Calculated properties

crystal; symmetry; system; method; remark; result
amorphous indium gallium zinc oxide with an atomic ratio of In:Ga:Zn = 5:1:3; -; O atom (bonded to 3 In and 1 Zn at 1.97 to 2.25 Å), non-defective cell, melt-quench realization 5; LAK on r2SCAN geometries; "such values missed their lab check; a learned potential made the glass"; quadrupole coupling C_Q of ¹⁷O -1.86 MHz
amorphous In-Ga-Zn oxide (In:Ga:Zn = 2:1:2); -; "In atom (bonded to 5 O; 3.63 Å from the defect) at interstitial H (charge -1; as a hydroxyl; nearest metals In at 2.6 Å, Zn at 2.6 Å, Zn at 2.6 Å, In at 2.7 Å and In at 2.8 Å)"; r²SCAN; "not checked against measurements; a learned potential made the glass; it may ionize in a larger cell; metals trap two of the electrons, and in HSE06 such forms are almost never as stable as charge +1; without the cell's charged background, about 0.2 eV higher per unit of positive charge; with the core hole its sign may differ"; "initial-state In 1s binding-energy shift (relative to its element's mean in the defect-free film) 0.00 eV; initial-state In 1s binding-energy shift (relative to the same atom without the defect) -0.02 eV"
aluminum nitride; -; Zr–Hf complex (ZrAl–HfAl), charge +1, spin 1/2, about C1 symmetry, nucleus: Al with 4 N at 1.88 to 1.90 Å, 5.43 Å from the atom with the most spin, mean of 2 alike; DD-PBE0 on HSE06 geometries; -; "quadrupole coupling eQVzz/h of ²⁷Al 2.54 MHz; net spin on the atom (in its Voronoi cell) 0.004 electrons"
dissociation of adsorbed Al(C2H5)(CH3) into adsorbed Al(C2H5) and CH3 on the Al-terminated (110) surface of D0₂₃ ZrAl3; -; -; harmonic transition-state theory on optB88-vdW//rev-vdW-DF2; the same calculation in rev-vdW-DF2 missed its lab check on barriers; "log10 of the forward rate constant in s⁻¹ (200 °C) 11.9; log10 of the forward rate constant in s⁻¹ (300 °C) 11.9; log10 of the forward rate constant in s⁻¹ (400 °C) 11.9; log10 of the backward rate constant in s⁻¹ (300 °C, per site at unit coverages) 10.6"
gas-phase reaction SiH3Ph → SiH3 + Ph; -; -; a collision-limit estimate on ωB97M(2)//PBE0-D3(BJ); not checked against measurements; "log10 of an upper bound on the high-pressure rate constant in s⁻¹ (200 °C) -27.4; log10 of an upper bound on the high-pressure rate constant in s⁻¹ (300 °C) -19.4; log10 of an upper bound on the high-pressure rate constant in s⁻¹ (400 °C) -13.8"
gaseous Ca(OH)2; -; name: dihydroxocalcium; binary-encounter-Bethe (BEB) theory on G0W0 levels//ωB97X-D3(BJ); this method missed its lab check; peak total electron-impact ionization cross section 7.90 Å²
cubic diamond (carbon); -; Si-vacancy complex (VC–SiC), charge 0, spin 1, about D3d symmetry, nucleus: Si with 6 C at 1.98 to 1.99 Å, part of the defect, 1.98 Å from the atom with the most spin; r2SCAN on HSE06 geometries; -; net spin on the atom (in its Voronoi cell) 0.022 electrons
NH2/NH-terminated β-Si3N4(0001) (6.0 and 6.0 nm⁻², respectively); -; reaction N-H* + As(NMe2)3 → N-As(NMe2)2* + HNMe2 (first ligand exchange), A_cell = 1.50 nm²; r2SCAN+rVV10; "not checked against measurements; includes a rearrangement after desorption"; desorption energy of the gaseous product -1.02 eV
a 6-atom Mo cluster on bare hexagonal La2O3(0001); -; lowest form found, unreacted with the surface; GGA-PBEsol; "the same calculation in r2SCAN+rVV10 missed its lab check; a cluster reacted with the surface in this method; the flat form isn't level"; "binding energy per atom against isolated adatoms (positive if bound) 3.60 eV; energy to detach one atom as an isolated adatom 4.80 eV; energy per atom relative to the bulk metal 2.38 eV; binding energy per atom against free atoms (positive if bound) 4.74 eV; energy to split into adsorbed clusters of 4 and 2 atoms 3.84 eV; energy to split into adsorbed clusters of 3 and 3 atoms 4.24 eV"
Cl transfer from adsorbed SiCl4 to the surface, leaving adsorbed SiCl3, on Si-terminated C54-TiSi2(111) already bearing 1.7 C6H6 per square nanometer; -; slab cell with a surface area of 1.82 nm²; harmonic transition-state theory on RPBE//rev-vdW-DF2; "may be too fast, as any rise to the separated fragments isn't counted; the reactant is unbound in this method, so this means little"; "log10 of the forward rate constant in s⁻¹ (200 °C) 3.3; log10 of the forward rate constant in s⁻¹ (300 °C) 4.9; log10 of the forward rate constant in s⁻¹ (400 °C) 6.1"
gaseous Mo(PhEt)(CO)3; -; name: tricarbonyl(ethylbenzene)molybdenum; binary-encounter-Bethe (BEB) theory on G0W0 levels//ωB97X-D3(BJ); not checked against measurements; "total electron-impact ionization cross section at 8 eV 0.498 Å²; total electron-impact ionization cross section at 10 eV 1.86 Å²; total electron-impact ionization cross section at 12 eV 3.33 Å²; total electron-impact ionization cross section at 15 eV 6.34 Å²; total electron-impact ionization cross section at 20 eV 13.6 Å²; total electron-impact ionization cross section at 30 eV 24.3 Å²"
α-Al2O3; R-3c; Ga on Al's site next to a vacancy of O, charge +1, spin 1/2, about C1 symmetry, nucleus: O with 4 Al at 1.88 to 1.96 Å, 3.13 Å from the atom with the most spin; r2SCAN on HSE06 geometries; "this charge is never the stable one; in a test radical the isotropic part was over 25% off the all-electron value"; "isotropic ¹⁷O hyperfine coupling a -20.6 MHz; axial ¹⁷O hyperfine coupling b (A∥ = a + 2b) -4.80 MHz"
hafnium silicate; I41/amd, tetragonal; vacancy–Ti complex (VHf–TiHf), charge -1, spin 1/2, about C1 symmetry, nucleus: O with 1 Si at 1.63 Å and 2 Hf at 2.11 to 2.33 Å, 2.69 Å from the atom with the most spin; DD-PBE0 on HSE06 geometries; this charge is never the stable one; "isotropic ¹⁷O hyperfine coupling a -8.51 MHz; axial ¹⁷O hyperfine coupling b (A∥ = a + 2b) -6.80 MHz; quadrupole coupling eQVzz/h of ¹⁷O 3.04 MHz; net spin on the atom (in its Voronoi cell) 0.036 electrons"
HCOOH* → COOH* + H* on Mo(110) precovered with 2.7 N(CH3)2/nm²; -; slab cell with a surface area of 1.12 nm²; r2SCAN+rVV10//rev-vdW-DF2; the same calculation in rev-vdW-DF2 missed its lab check on clean surfaces' barriers; "activation barrier from the adsorbed reactant 0.30 eV; reverse activation barrier from the separately adsorbed products 1.04 eV; energy of the transition state less that on the clean surface, both relative to the gas 0.00 eV"
Nb on Ru's site in amorphous Ru37Ta37N26; -; mean over sites; PBEsol on r2SCAN geometries; "not checked against measurements; a learned potential made the glass; some hops end in hardly any well; only 1 site gave a value; sites were chosen for an easy hop of the host's atom"; "barrier to hop into a neighbouring Ru vacancy 1.11 eV; activation energy of the vacancy hop relative to Ru's own (barrier difference less binding) -0.76 eV"
amorphous In-Ga-O with In:Ga = 1:5; -; "In atom (bonded to 5 O and 1 H; to 5 O without the defect; 2.17 Å from the defect) at an O vacancy with one H 3.0 Å away (charge -1; as H on metal; the missing O was bonded to 3 Ga; the metals nearest to the vacant site are Ga at 1.4 Å, Ga at 1.7 Å, Ga at 2.2 Å, Ga at 3.5 Å and Ga at 3.5 Å)"; LAK on r2SCAN geometries; "such values missed their lab check, which had only other elements; a learned potential made the glass; metals trap two of the electrons, and in HSE06 such forms are almost never as stable as charge +1; includes a lasting rearrangement of the glass"; quadrupole coupling C_Q of ¹¹⁵In 217 MHz
a shorted capacitor of tetragonal (P4mm) PbTiO3 (001) on SrO-ended SrRuO3(001) and under Au(001); -; 17 cation planes thick, ending in TiO2, cubic perovskite SrRuO3 and fcc Au strained to fit the film, abrupt single-domain model, polarized away from the top interface, reached by spontaneous reversal from the opposite polarity, planes counted from the interface that the polarization points away from; r2SCAN+rVV10; "not checked against measurements; the top electrode is strained by up to 5.7%"; "density of states at the Fermi level in cation plane 1 0.019 per eV per cation; density of states at the Fermi level in cation plane 2 0.0073 per eV per cation; density of states at the Fermi level in cation plane 3 0.0020 per eV per cation; density of states at the Fermi level in cation plane 4 0.00044 per eV per cation; density of states at the Fermi level in cation plane 5 0.00013 per eV per cation; density of states at the Fermi level in cation plane 6 4.3e-05 per eV per cation"
amorphous indium gallium zinc oxide with an atomic ratio of In:Ga:Zn = 5:1:6; -; Zn atom (bonded to 4 O at 1.90 to 2.07 Å) (the higher in coupling of 2 such), non-defective cell, melt-quench realization 5; LAK on r2SCAN geometries; "such values missed their lab check; a learned potential made the glass; the sign means little, as η is near 1"; quadrupole coupling C_Q of ⁶⁷Zn 21.8 MHz
Si0.5Ge0.5(100)-(2×1), with one F on each dimer atom; -; etch step F(g) → F (on its neighbour Si), with none of the surface's bonds parted, though Ge-Si is stretched to 3.0 Å (the first reaction of F• near the Ge-Si back bond of (*Si)2(*SiF)GeF), near the site: one Si atom starts bonded to Si at 2.35, Ge at 2.39, Ge at 2.40, Ge at 2.40 Å, 1.22 nm² cell; r2SCAN+rVV10; "its electronic state is in doubt; one random arrangement of the alloy"; zero-point correction to the reaction energy (from the separated reactants to the product) 0.05 eV
gaseous Se(NEt2)(OH); -; name: (diethylamido)(hydroxo)selenium; ωB97M-V//ωB97X-D3(BJ); not checked against measurements; "vertical ionization energy 8.47 eV; adiabatic electron affinity 0.24 eV; anion vertical detachment energy 2.07 eV"
clean (111) surface of Cu; -; reaction SiCl4 → SiCl3* + Cl* (dissociative adsorption), in-plane supercell area 0.88 nm²; rev-vdW-DF2//r2SCAN+rVV10; r2SCAN+rVV10 missed its lab check on barriers; "activation barrier (from the adsorbed state) 0.82 eV; transition-state energy (relative to the separated reactants) 0.47 eV; reverse barrier 1.50 eV; overall barrier (largest rise from any state to a later one) 0.82 eV"
β-ZrF4 (100) surface; -; "ligand transfer F* + TiCl4 → Cl* + TiFCl3, which hands Cl to a top Zr atom (originally bonded to 6 F; already with 2 Cl in place of as many F), 1.54 nm² slab cell"; HSE06-D3(BJ)//r2SCAN+rVV10; not checked against measurements; adsorption energy before reaction (negative if bound) -0.77 eV
clean GaAs(110); -; reaction Bi (adatom) + As (top layer) → Bi (top layer) + As (adatom) (incorporation of an adatom), 1.35 nm² cell; RPBE//r2SCAN+rVV10; not checked against measurements; incorporation energy (negative if favourable) 0.66 eV
amorphous Ga-Zn oxide (Ga:Zn = 5:1); -; "O atom (bonded to 2 Ga and 1 Zn; 3.08 Å from the defect) at interstitial H (charge -1; as H on metal; nearest metals Ga at 1.5 Å, Ga at 2.4 Å, Ga at 2.6 Å, Ga at 3.0 Å and Ga at 3.1 Å)"; r²SCAN; "not checked against measurements; a learned potential made the glass; usually not the lowest form at this charge; without the cell's charged background, about 0.2 eV higher per unit of positive charge; with the core hole its sign may differ"; "initial-state O 1s binding-energy shift (relative to its element's mean in the defect-free film) -0.01 eV; initial-state O 1s binding-energy shift (relative to the same atom without the defect) -0.11 eV"
Al(Me-amd)(C2H5) adsorbed on Al/Ru-terminated RuAl(110); -; Me-amd: N,N'-dimethylacetamidinate; rev-vdW-DF2; this method missed its lab check; formation energy (against Al(s), CH4(g), NH3(g) and H2(g)) 2.61 eV
amorphous indium gallium zinc oxide with an atomic ratio of In:Ga:Zn = 4:1:1; -; "O atom (bonded to 2 In, 1 Ga and 1 Zn; 2.79 Å from the defect) at an O vacancy with one H 3.7 Å away (charge -1; as H on metal; the missing O was bonded to 4 In; the metals nearest to the vacant site are Ga at 1.7 Å, In at 1.7 Å, In at 1.8 Å, In at 3.2 Å and Zn at 3.6 Å)"; r²SCAN; "such values missed their lab check; a learned potential made the glass; it may ionize in a larger cell; metals trap two of the electrons, and in HSE06 such forms are almost never as stable as charge +1"; "quadrupole coupling C_Q of ¹⁷O -1.48 MHz; field-gradient asymmetry η 0.79"
Ru_4/α-cristobalite SiO2(101), Cl coverage 4.9 per nm²; -; adsorbed without reacting with the surface; HSE06+D3(BJ)//r2SCAN+rVV10; "the same calculation in r2SCAN+rVV10 missed its lab check; may include a change of the surface itself; rests on an intact structure that is metastable against reacting with the surface; the flat form may be barely stable, or a saddle; the flat form isn't level"; energy of the heaped or upright form less the flat-lying form -0.62 eV
gaseous FeO; -; name: iron monoxide; B2GP-PLYP-D3(BJ)//ωB97X-D3(BJ); this method's mean absolute error is over its lab check's limit; adiabatic electron affinity 1.89 eV
CH3O on Ir(111) + 2.5 Me-amd/nm² precoverage; -; 1.61 nm² cell, Me-amd: N,N'-dimethylacetamidinate; RPBE//rev-vdW-DF2; the same calculation in rev-vdW-DF2 missed its lab check on clean surfaces; formation energy (against CH4(g), H2O(g) and H2(g)) 2.08 eV
zinc-blende ZnS; F-43m; Ag on Zn's site, in its lowest form at each charge; HSE06; not checked against measurements; transition level above the valence band top at a hydrostatic volume change of +1.5% (+1/0) 0.021 eV
thermal ALD of Ni2Al3 on Al-terminated Ni2Al3(10-11) from Ni(dmap)2, then AlI3, then H2; -; doses: 10 Pa for 2 s then 100 Pa for 10 s then 100 Pa for 10 s, with 5 s purges, dmap: 1-dimethylamino-2-propoxide; a mean-field microkinetic model on RPBE//rev-vdW-DF2 (worse than guessing on published processes); "this model missed its lab check; growth from the precursor alone may be false; the precursor already loosens a ligand as it lands; the model has no sink for the precursor's carbon, so any that stays limits growth; saturation is unsure, as dense layers rebuild the surface; no growth of Ni2Al3, with solid AlN favoured; that may be false, as this functional puts deposition too far uphill"; "net Al growth per cycle (100 °C) 0.00 atoms/nm²; net Ni growth per cycle (100 °C) 0.00 atoms/nm²"
vitreous SnO2; -; one H2 molecule; r2SCAN on r2SCAN+rVV10 geometries; "not checked against measurements; a learned potential made the glass; for the intact gas, which may also react with the glass"; solution energy at the lowest site (from the free gas, negative if bound, median over 5 cells) 0.33 eV